Calculated properties

| Crystal | System | Functional | Remark | Result |
|---|---|---|---|---|
| amorphous HfO2 with 6.7 OH/nm² | reaction O-H* + HfCp(NMe2)3 → O-Hf(C5H5)(NMe2)2* + HNMe2 (HfCp(NMe2)3 = (cyclopentadienyl)tris(dimethylamido)hafnium) at a full inhibitor layer of bis(dimethylamino)dimethylsilane (bound by SiMe2(NMe2)2 + H* → SiC4H12N* + C2H7N; 1.7 per nm²), surface cell area 1.19 nm², p = 10 Pa | transition-state theory on r²SCAN+rVV10 | not checked against measurements; one patch of a glass that a learned potential made; with estimated vibrations | Arrhenius activation energy of the reaction from the adsorbed state at 250 °C 1.80 eV; log10 A (s⁻¹), reaction from the adsorbed state, 250 °C 8.1; log10 k_fwd (k_fwd in s⁻¹, adsorbed reactant) at 250 °C -9.3; log10 γ (γ = reaction probability per collision) at 250 °C -21.9 |
| β-Si3N4(0001) with 6.0 OH and 6.0 NH per nm² | reaction O-H* + Hf(NMe2)4 → O-Hf(NMe2)3* + HNMe2 (Hf(NMe2)4 = tetrakis(dimethylamido)hafnium) at a full inhibitor layer of (dimethylamino)trimethylsilane (bound by SiMe3(NMe2) + H* → SiC3H9* + C2H7N; 2.0 per nm²), less one molecule per cell,, 1.50 nm² cell, gas at 10 Pa | transition-state theory on optB88-vdW//r²SCAN+rVV10 | not checked against measurements; from a constrained structure, not a true saddle; the slab has a lower form; with estimated vibrations | Arrhenius activation energy of the reaction from the adsorbed state at 250 °C 0.09 eV; log10 k_fwd (k_fwd in s⁻¹, adsorbed reactant) at 250 °C 12.2; log10 of the back-reaction rate constant in s⁻¹ at 250 °C 5.1; log10 γ (γ = reaction probability per collision) at 250 °C 0.0 |
| bare TiN(100) slab | reaction Ru(C6H6)(chd) → Ru(chd)* + C6H6* (and then C6H6 leaves to the gas; Ru(C6H6)(chd) = (benzene)(1,3-cyclohexadiene)ruthenium), surface cell area 1.16 nm², p = 10 Pa | transition-state theory on r²SCAN+rVV10 | this method missed its lab check on sticking probabilities; a higher saddle may lie on the way; the adsorbed molecule has a nearly broken bond | Arrhenius activation energy of the reaction from the adsorbed state at 250 °C 0.25 eV; log10 A (s⁻¹), reaction from the adsorbed state, 250 °C 13.7; log10 k_fwd (k_fwd in s⁻¹, adsorbed reactant) at 250 °C 11.3 |
| amorphous TiO2 with 4.1 OH/nm² | reaction O-H* + HfCp(OMe)3 → O-Hf(C5H5)(OMe)2* + MeOH (HfCp(OMe)3 = (cyclopentadienyl)trimethoxohafnium), surface cell area 1.46 nm², p = 10 Pa | transition-state theory on rev-vdW-DF2//r²SCAN+rVV10 | this method missed its lab check on sticking probabilities; one patch of a glass that a learned potential made; with estimated vibrations | Arrhenius activation energy of the reaction from the adsorbed state at 250 °C 0.25 eV; log10 k_fwd (k_fwd in s⁻¹, adsorbed reactant) at 250 °C 10.3; log10 of the back-reaction rate constant in s⁻¹ at 250 °C 8.3; log10 γ (γ = reaction probability per collision) at 250 °C 0.0 |
| model SiOCH: methylated a-SiO2, 2.8 Si-CH3 nm⁻², 1.4 OH nm⁻² | reaction O-H* + GeCl4 → O-GeCl3* + HCl, surface cell area 1.45 nm², p = 10 Pa | transition-state theory on optB88-vdW//r²SCAN+rVV10 | r2SCAN+rVV10 missed its lab check on sticking probabilities; one patch of a glass that a learned potential made; the slab may have a lower form | Arrhenius activation energy of the reaction from the adsorbed state at 250 °C 0.98 eV; log10 k_fwd (k_fwd in s⁻¹, adsorbed reactant) at 250 °C 1.9; log10 of the back-reaction rate constant in s⁻¹ at 250 °C 3.1; log10 γ (γ = reaction probability per collision) at 250 °C -9.0 |
| clean W(110) surface | reaction HfI4 → HfI3* + I* at a full inhibitor layer of butanethiol (bound by BuSH → C4H9* + S* + ½ H2; 2.7 per nm²), less one molecule per cell,, surface cell area 1.48 nm², p = 10 Pa | transition-state theory on r²SCAN+rVV10 | not checked against measurements; from a constrained structure, not a true saddle; the inhibitors move aside, over an unknown barrier; with estimated vibrations | Arrhenius activation energy of the reaction from the adsorbed state at 250 °C 0.15 eV; log10 A (s⁻¹), reaction from the adsorbed state, 250 °C 13.1; log10 k_fwd (k_fwd in s⁻¹, adsorbed reactant) at 250 °C 11.7; log10 of the back-reaction rate constant in s⁻¹ at 250 °C 11.7; lg(r_f / s⁻¹) per site, reverse reaction excluded, T = 250 °C 3.9 |
| amorphous Al2O3 with 7.2 OH/nm² | reaction O-H* + MoCl5 → O-MoCl4* + HCl at a full inhibitor layer of bis(dimethylamino)dimethylsilane (bound by SiMe2(NMe2)2 + H* → SiC4H12N* + C2H7N; 1.8 per nm²), less one molecule per cell,, surface cell area 1.11 nm², p = 10 Pa | transition-state theory on HSE06-D3(BJ)//r²SCAN+rVV10 | not checked against measurements; one patch of a glass that a learned potential made; the slab has a lower form; with estimated vibrations | Arrhenius activation energy of the reaction from the adsorbed state at 400 °C 0.49 eV; log10 k_fwd (k_fwd in s⁻¹, adsorbed reactant) at 400 °C 9.5; log10 of the back-reaction rate constant in s⁻¹ at 400 °C 7.3; log10 γ (γ = reaction probability per collision) at 400 °C 0.0 |
| clean Ru(0001) surface | reaction Hf(MeCp)2Me(OMe) → C14H19HfO* + H* (by C-H scission; Hf(MeCp)2Me(OMe) = methoxo(methyl)bis(methylcyclopentadienyl)hafnium) at a full inhibitor layer of bis(dimethylamino)dimethylsilane (bound by SiMe2(NMe2)2 → SiC6H17N2* + ½ H2; 1.9 per nm²), less one molecule per cell,, surface cell area 1.57 nm², p = 10 Pa | transition-state theory on rev-vdW-DF2//r²SCAN+rVV10 | not checked against measurements; with estimated vibrations | Arrhenius activation energy of the reaction from the adsorbed state at 250 °C 0.54 eV; log10 k_fwd (k_fwd in s⁻¹, adsorbed reactant) at 250 °C 7.9; log10 of the back-reaction rate constant in s⁻¹ at 250 °C 6.0; log10 γ (γ = reaction probability per collision) at 250 °C -1.1 |
| bare Cu(111) | reaction HfCpCl3 → Hf(C5H5)Cl2* + Cl* (HfCpCl3 = trichloro(cyclopentadienyl)hafnium) at a full inhibitor layer of acetylacetone (enol) (bound by Hacac → C5H7O2* + ½ H2; 2.7 per nm²), less one molecule per cell,, 1.48 nm² cell, gas at 10 Pa | transition-state theory on r²SCAN+rVV10 | not checked against measurements; the inhibitors move aside, over an unknown barrier; with estimated vibrations | Arrhenius activation energy of the reaction from the adsorbed state at 250 °C 0.10 eV; log10 A (s⁻¹), reaction from the adsorbed state, 250 °C 13.1; log10 k_fwd (k_fwd in s⁻¹, adsorbed reactant) at 250 °C 12.1; log10 of the back-reaction rate constant in s⁻¹ at 250 °C 10.7; lg(r_f / s⁻¹) per site, reverse reaction excluded, T = 250 °C 4.1 |
| amorphous Ta2O5 with 4.7 OH/nm² | reaction OH* + EtOH → OEt* + H2O (EtOH = ethanol), surface cell area 1.27 nm², p = 10 Pa | transition-state theory on r²SCAN+rVV10 | this method missed its lab check on sticking probabilities; one patch of a glass that a learned potential made; the slab has a lower form | Arrhenius activation energy of the reaction from the adsorbed state at 250 °C 0.63 eV; log10 A (s⁻¹), reaction from the adsorbed state, 250 °C 12.5; log10 k_fwd (k_fwd in s⁻¹, adsorbed reactant) at 250 °C 6.5; log10 of the back-reaction rate constant in s⁻¹ at 250 °C 8.5; log10 γ (γ = reaction probability per collision) at 250 °C -0.4 |
| Si(100)-(2×1):Cl with one Cl per dimer atom | reaction Cl* + SiH3Me → H* + SiH2MeCl (SiH3Me = methylsilane), surface cell area 1.18 nm², p = 10 Pa | transition-state theory on HSE06-D3(BJ)//r²SCAN+rVV10 | r2SCAN+rVV10 missed its lab check on sticking probabilities | Arrhenius activation energy of the reaction from the adsorbed state at 250 °C 1.42 eV; log10 k_fwd (k_fwd in s⁻¹, adsorbed reactant) at 250 °C -2.8; log10 of the back-reaction rate constant in s⁻¹ at 250 °C -0.6; log10 γ (γ = reaction probability per collision) at 250 °C -16.1 |
| clean Mo(110) surface | reaction [C4H10O3P]* + Ru(tmm)(CO)3 → [C4H10O3P]Ru(tmm)(CO)2* + CO (Ru(tmm)(CO)3 = tricarbonyl(trimethylenemethane)ruthenium) at a full inhibitor layer of butylphosphonic acid (bound by BuPO3H2 → PC4H10O3* + ½ H2; 5.9 per nm²), surface cell area 1.54 nm², p = 10 Pa | transition-state theory on rev-vdW-DF2//r²SCAN+rVV10 | not checked against measurements; from a constrained structure, not a true saddle; with estimated vibrations | Arrhenius activation energy of the reaction from the adsorbed state at 250 °C 7.46 eV; log10 k_fwd (k_fwd in s⁻¹, adsorbed reactant) at 250 °C -61.1; log10 γ (γ = reaction probability per collision) at 250 °C -77.1 |
| Cu2O(100) with 5.6×10¹⁴ cm⁻² bridging OH (copper native oxide model) | reaction [C2H3O2]* + Hf(NMe2)4 → NMe2* + [C2H3O2]Hf(NMe2)3* (Hf(NMe2)4 = tetrakis(dimethylamido)hafnium) at a full inhibitor layer of acetic acid (bound by AcOH + OH* → C2H3O2* + H2O; 5.6 per nm²), surface cell area 1.43 nm², p = 10 Pa | transition-state theory on r²SCAN+rVV10 | not checked against measurements; an unconfirmed saddle; with estimated vibrations | Arrhenius activation energy of the reaction from the adsorbed state at 250 °C 1.20 eV; log10 A (s⁻¹), reaction from the adsorbed state, 250 °C 13.1; log10 k_fwd (k_fwd in s⁻¹, adsorbed reactant) at 250 °C 1.6; lg(r_f / s⁻¹) per site, reverse reaction excluded, T = 250 °C -12.9 |